{"compound": "AlGa₂Te₄", "space_group": "P1", "method": "r²SCAN", "remark": "doubtful: it includes the strain energy of another functional's geometry", "energy difference ΔE with respect to the I4̄2m ordered configuration [meV atom⁻¹]": 10.02}
{"compound": "Cr₂FeSrO₈", "space_group": "P3̄m1", "system": "-1% uniaxial strain along [11-20]", "method": "HSE12s", "magnetic moment per atom [μB per atom]": 0.33}
{"compound": "ZrMnPt2", "space_group": "Pmmm", "system": "+0.5% biaxial strain in the (001) plane", "method": "PBEsol+DMFT", "remark": "not the ground state", "largest lasting magnetic moment of any d shell in the paramagnetic regime [μB]": 3.023, "highest instantaneous on-site magnetic moment of the d electrons [μB]": 3.306}
{"compound": "cristobalite-type germanium dioxide", "space_group": "P4₁2₁2", "method": "WC", "electron effective mass [m_e]": 0.46}